Computed values

crystal, space group, case, method, remark, result
Bi3TaO7, "C222_1, No. 20", "W incorporated on the Ta sublattice, 1/4 substitution", SOGGA, "doubtful: differences from other cells or methods may come from unequal k-meshes, smearings or other settings", largest on-site spin moment 0.545 μ_B
CoGa4Al, I4/mcm, "neutral Co vacancy, 24-atom cell", HSE06, -, DOS within ~0.4 eV of EF 0.290 states/eV per atom
ordered Hf0.5Ti0.5N, "I4_1/amd, No. 141", "neutral missing N atom, 32-site supercell, all Δμ = 0 relative to the elemental phases", revTPSS, doubtful: it includes the strain energy of another functional's geometry, energy of formation 3.19 eV
CsK2Au2 (100) surface, "Cmc2_1, No. 36", slab thickness = 5.1 Å, r2SCAN, -, average nearest-neighbor distance 3.167 Å; slab thickness d between the centres of the outermost atoms 4.186 Å; shortest nearest-neighbor distance 2.828 Å
ScHfIr2, P4/mmm, "(110) surface, 6.6 Å film", HSE06, -, calculated VBM–CBM gap 0.00 eV
CoAg7, Fmmm, -, PBEsol, -, net spin moment 0.21 μ_B/atom
CsB3H8 (cesium octahydrotriborate), "Cmcm, No. 63", "neutral interstitial H, 72-site supercell, all Δμ = 0 relative to the elemental phases", r2SCAN, doubtful: it includes the strain energy of another functional's geometry, energy of formation 2.43 eV
Co2PtNi8, C2/m, -, HSE06, "doubtful: the cells may be in different spin or electronic states, so their differences needn't come from the stated change", net spin moment 0.96 μ_B/atom
LaRhGe, C2/m, "(001) surface, 10.4 Å film", PBEsol, -, work function 2.55 eV
TaW5 (110) surface, "C2/m, No. 12", slab thickness = 12.0 Å, r2SCAN, -, work function 4.07 eV
LiSnBr3 (11-20) surface, "R3c, No. 161", slab thickness = 10.8 Å, rev-vdW-DF2, -, VBM depth below vacuum 6.58 eV
LiCd2GaSe3S, "Cm, No. 8", -, HSE06, -, calculated VBM–CBM gap 2.52 eV